| compound | space group | case | method | remark | result |
|---|---|---|---|---|---|
| Ir15YLa16O48 | P-1 | - | r2SCANh | - | computed E_g 2.0 eV |
| Pt2Ca9O9(001) slab | I4/mmm | - | DFT (r2SCAN) | - | E_surf 0.4 J/m2 |
| ZnMg2S3(010) slab | Cc | - | r2SCAN+rVV10 | - | χ (semilocal DFT) 3.07 eV; ionization potential (semilocal DFT) 6.66 eV |
| Sc3Lu3Gd10O24 | R3 | - | DFT (r2SCAN) | - | ΔH_f -3.7 eV per atom |
| GaYN2(100) slab | Pna2_1 | - | DFT (r2SCAN) | - | ionization potential 3.6 eV |
| vysotskite (PdS) | P42/m | (210) surface | DFT (r2SCAN) | - | E_surf 1.0 J/m2 |
| AlBaSi(11-22) slab | P-6m2 | - | DFT (r2SCAN) | - | E_surf 0.8 J/m2 |
| ordered Sn0.1Ge0.2Si0.7 | I-4m2 | - | DFT (r2SCAN) | - | density ρ 3.49 g/cm^3; energy above the convex hull of competing phases 51 meV/atom; cohesive energy E_c 4.32 eV per atom |
| orthorhombic LaYO3 | Pnma | - | DFT (r2SCAN) | - | ΔH_f -3.8 eV per atom |
| TaAlYb2O6 | P2_1/c | - | DFT (r2SCAN) | - | magnetic moment per atom 0.0 μ_B/atom |
| CuPdSc2 | Fm-3m | - | r2SCAN+rVV10 | - | computed E_g 0.0 eV |
| Cu2LiPS4 | Pmn2_1 | - | DFT (r2SCAN) | - | K_0 27 GPa |
| Al2TaTi | Pmmn | - | DFT (r2SCAN) | - | root-mean-square Fermi speed ⟨v_F²⟩^(1/2) 3.96 10⁵ m/s; Drude plasma frequency for E ∥ a 5.06 eV; plasma frequency along the b axis 3.05 eV; ω_p (E ∥ c) 3.49 eV |
| AlNiAu2 | P4mm | - | DFT (r2SCAN) | - | K_0 160 GPa |
| Na5AuO3 | Ibam | - | the study of doping limits (r2SCAN, against HSE06's band edges) | - | n-type doping limit below the CBM 0.70 eV |
| Be(NO3)2 | I-42d | - | r2SCAN+rVV10 | - | K_0 11 GPa |
| Ba8Bi3AsSe2 | C2 | - | DFT (r2SCAN) | - | cell volume per atom 40 A^3/atom |
| ZnIn16Al14SiP32 | P1 | - | r2SCAN+rVV10 | - | density ρ 3.79 g/cm^3; energy above the convex hull of competing phases 7 meV/atom; cohesive energy E_c 3.88 eV per atom |
| LuWN3 | C2/c | - | DFT (LDA) | - | ΔH_f -1.2 eV per atom |
| VMg2O3 | I4/mmm | - | DFT (r2SCAN) | - | cell volume per atom 10 A^3/atom |
| OsTeS | P2_13 | - | DFT (r2SCAN) | - | density ρ 10.47 g/cm^3; energy above the convex hull of competing phases 89 meV/atom; cohesive energy E_c 4.65 eV per atom |
| Ra2P2S6 | P-1 | - | r2SCAN+rVV10 | - | cell volume per atom 26 A^3/atom |
| SnNi6W(0001) slab | P-3m1 | - | DFT (r2SCAN) | on (0001), nearest to Ni | r2SCAN activation energy for H2 dissociation from the gas phase 0.12 eV |
| potassium metavanadate (KVO3) | Pbcm | interstitial H atom (H_i) | derived from HSE06, and from the study of a defect (r2SCAN, against HSE06's band edges) | - | defect formation energy of hydrogen in the +1 charge state at the hydrogen donor transition level 0.88 eV |
| SbAsSeS2 | Pnma | - | r2SCAN+D4 | - | magnetic moment per atom 0.0 μ_B/atom |
| germanium (Ge) | I-43m | - | r2SCAN+rVV10 | - | magnetic moment per atom 0.0 μ_B/atom |
| MgCd2Te3 | Cc | - | r2SCAN+rVV10 | - | cell volume per atom 34 A^3/atom |
| MoTe(52-70) slab | P6_3/m | - | DFT (r2SCAN) | - | E_surf 0.0 J/m2 |
| TaKN2(10-14) slab | R-3m | - | DFT (r2SCAN) | - | ionization potential 3.2 eV |
| ThAl2La6SrN6 | Amm2 | - | DFT (r2SCAN) | - | energy above the convex hull of competing phases 75 meV/atom; density of states at the Fermi level 0.35 per eV per atom |
| Rh2Mo3O12 | Pbcn | - | r2SCAN+U | - | shear modulus μ 30 GPa; E 73 GPa |
| clathrate-I Ge15P8Te4 | - | - | DFT-PBEsol | - | shear modulus μ 48 GPa; E 120 GPa |